Calculated properties

When the reaction Y-O + H2 → Y-H + H-O of one molecule with one Y-O bond in Y₂O₃ in the amorphous state (attack on the Y of an YO6 unit at one 2.29 Å bond chosen for a low saddle point, leaving O shared by 3 Y at 104° and 151° to that bond) is calculated with r2SCAN+rVV10 (remark: a learned potential made the glass), the computed gap of the cell at Γ (before the molecule comes) is 4.14 eV and the computed gap of the cell at Γ (with the molecule beside it, before it reacts) is 4.19 eV.
We ran PBE0-D3(BJ) on r2SCAN+rVV10 geometries on the reaction Ca-O + NH3 → Ca-NH2 + H-O of one molecule with one Ca-O bond in amorphous CaMgSi2O6 (at one 2.31 Å bond picked for a low transition state and for a low product, with the attacked Ca bonded to 6 O, and the leaving O to 1 Si and 2 Ca at angles of 108° and 132° to the bond) (remark: a learned potential made the glass; the attacked bond doesn't fully break) and found that its computed gap of the cell at Γ (at the transition state) is 5.62 eV and its computed gap of the cell at Γ (in the product) is 5.61 eV.
We ran PBE0-D3(BJ) on r2SCAN+rVV10 geometries on the reaction Zn-O + NH3 → Zn-NH2 + H-O of one molecule with one Zn-O bond in ZnSnO₃ in the amorphous state (for cleavage of one typical Zn–O bond of length 1.91 Å, Zn center bound to 4 O, departing O bound to 2 Zn and 1 Sn, angles at O of 103° and 117° to the bond) (remark: a learned potential made the glass) and found that its computed gap of the cell at Γ (before the molecule comes) is 3.13 eV, its computed gap of the cell at Γ (with the molecule beside it, before it reacts) is 3.06 eV, its computed gap of the cell at Γ (at the transition state) is 3.07 eV and its computed gap of the cell at Γ (in the product) is 3.11 eV.
When the reaction Si-O + HBr → Si-Br + H-O of one molecule with one Si-O bond in amorphous SiOCN with 11% H (modelled as Si40O40N18C10H14) (at one 1.64 Å bond picked as typical, with the attacked Si bonded to 2 O and 2 C, and the leaving O to 2 Si at an angle of 120° to the bond) is calculated with PBE0-D3(BJ) on r2SCAN+rVV10 geometries (remark: the glass is a bond-switching model; a higher saddle may lie on the way), the computed gap of the cell at Γ (at the transition state) is 5.85 eV.
When the reaction Si-O + NH3 → Si-NH2 + H-O of one molecule with one Si-O bond in Hf₂Si₂O₅N₂ in the amorphous state (at one representative 1.65 Å bond, attacked Si coordinated to 2 O and 2 N, leaving O coordinated to 1 Si and 2 Hf at 85° and 133° to that bond) is calculated with PBE0-D3(BJ) on r2SCAN+rVV10 geometries (remark: a learned potential made the glass; the highest of 2 saddles; a higher saddle may lie on the way), the computed gap of the cell at Γ (at the transition state) is 5.41 eV.
When the reaction Ge-Ge + NH3 → Ge-NH2 + H-Ge of one molecule with one Ge-Ge bond in GeSe in the amorphous state (for one 2.47 Å bond taken as typical, between an attacked Ge with 2 Se and 2 Ge nearest neighbours and a leaving Ge with 2 Se and 2 Ge at 91°, 102° and 151° to the bond) is calculated with PBE0-D3(BJ) on r2SCAN+rVV10 geometries (remark: a learned potential made the glass), the computed gap of the cell at Γ (before the molecule comes) is 1.97 eV, the computed gap of the cell at Γ (with the molecule beside it, before it reacts) is 1.91 eV, the computed gap of the cell at Γ (at the transition state) is 1.86 eV and the computed gap of the cell at Γ (in the product) is 1.93 eV.
When the reaction P-O + CH3OH → P-OCH3 + H-O of one molecule with one P-O bond in BPSG dielectric containing three boron and two phosphorus atoms per 14 silicon atoms (represented by Si₂₈B₆P₄O₇₅) (single site picked for low TS energy, d(P–O) = 1.56 Å, attacked P coordination 4 O, leaving O coordination 1 P + 1 Si, ∠P–O–Si = 147°) is calculated with PBE0-D3(BJ) on r2SCAN+rVV10 geometries (remark: the glass is a bond-switching model), the computed gap of the cell at Γ (before the molecule comes) is 7.63 eV, the computed gap of the cell at Γ (with the molecule beside it, before it reacts) is 7.18 eV and the computed gap of the cell at Γ (in the product) is 7.67 eV.
We ran r2SCAN+rVV10 on the reaction La-O + CH3OH → La-OCH3 + H-O of one molecule with one La-O bond in LaAlO₃ in the amorphous state (one reaction site selected for a low transition state, bond length 2.79 Å, 6 O on the attacked La, 4 La on the leaving O, angles to that bond at O of 87°, 127° and 130°) (remark: a learned potential made the glass; the molecule falls apart with no barrier; the attacked bond doesn't fully break) and found that its computed gap of the cell at Γ (in the product) is 4.24 eV.
We ran PBE0-D3(BJ) on r2SCAN+rVV10 geometries on the reaction Si-O + CH3OH → Si-OCH3 + H-O of one molecule with one Si-O bond in phosphosilicate glass with one P to eight Si (modelled as Si32P4O74) (at one 1.63 Å bond picked for a low transition state and for a low product, with the attacked Si bonded to 4 O, and the leaving O to 2 Si at an angle of 126° to the bond) (remark: the glass is a bond-switching model) and found that its computed gap of the cell at Γ (before the molecule comes) is 7.93 eV, its computed gap of the cell at Γ (with the molecule beside it, before it reacts) is 6.71 eV, its computed gap of the cell at Γ (at the transition state) is 7.72 eV and its computed gap of the cell at Γ (in the product) is 7.95 eV.
When the reaction Si-O + NH3 → Si-NH2 + H-O of one molecule with one Si-O bond in SiO₂ in a low-density amorphous state (scission of a representative 1.63 Å bond, with 4 O around the attacked silicon and 2 Si subtending 127° at the leaving oxygen) is calculated with PBE0-D3(BJ) on r2SCAN+rVV10 geometries (remark: the glass is a bond-switching model), the computed gap of the cell at Γ (before the molecule comes) is 8.21 eV, the computed gap of the cell at Γ (with the molecule beside it, before it reacts) is 7.79 eV, the computed gap of the cell at Γ (at the transition state) is 7.19 eV and the computed gap of the cell at Γ (in the product) is 7.50 eV.
When the reaction Si-CH3 + H2S → Si-SH + CH4 of one molecule with one Si-CH3 bond in amorphous organosilicate dielectric (SiCOH) averaging 0.33 methyl groups per silicon atom (simulated as Si₃₀C₁₀O₅₅H₃₀) (one bond selected for low E_TS, r = 1.84 Å, θ(Si–C–X) = 109°/111°/112°, nearest neighbors of attacked Si: 3 O and 1 C, of leaving C: 3 H and 1 Si) is calculated with PBE0-D3(BJ) on r2SCAN+rVV10 geometries (remark: the glass is a bond-switching model), the computed gap of the cell at Γ (before the molecule comes) is 8.08 eV, the computed gap of the cell at Γ (with the molecule beside it, before it reacts) is 6.44 eV, the computed gap of the cell at Γ (at the transition state) is 6.31 eV and the computed gap of the cell at Γ (in the product) is 7.05 eV.
We ran PBE0-D3(BJ) on r2SCAN+rVV10 geometries on the reaction Si-O + H2S → Si-SH + H-O of one molecule with one Si-O bond in amorphous HfSiO4 (at one 1.65 Å bond picked as typical, with the attacked Si bonded to 4 O, and the leaving O to 1 Si and 2 Hf at angles of 95° and 127° to the bond) (remark: a learned potential made the glass; the molecule splits at another bond first) and found that its computed gap of the cell at Γ (in the product) is 6.46 eV.